## InAlAsSb (P3m1)
PET-OMAD-S (machine-learned potential) results
volume: 29 Å³ per atom